* SrAg2TeSe (space group #156): r²SCAN+rVV10 calculated least direct gap 0.80 eV, calculated band gap with spin-orbit coupling 0.60 eV
* Li4ThSe4 (space group #12): HSE06 hybrid DFT calculated least direct gap 2.92 eV, calculated band gap with spin-orbit coupling 2.77 eV, calculated least direct gap with spin-orbit coupling 2.87 eV
* BaIn(BO3)F2 (space group #176): HSE06 hybrid DFT calculated least direct gap 6.03 eV, calculated band gap with spin-orbit coupling 5.54 eV
* TiVMoO6 (space group #102): r²SCAN+U calculated least direct gap 0.65 eV
* Cs2KMoBr6 (space group #225): HSE06 hybrid DFT calculated least direct gap 3.46 eV
* LiZnF3 (space group R3c): HSE06 hybrid DFT calculated least direct gap 7.03 eV, calculated band gap with spin-orbit coupling 7.01 eV
* Sr2CoReO6 (space group P21/c): r²SCAN+U calculated least direct gap 0.15 eV, calculated band gap with spin-orbit coupling 0.10 eV
* C15H11NO3 (space group #2): HSE06 hybrid DFT calculated least direct gap 3.68 eV, calculated band gap with spin-orbit coupling 3.60 eV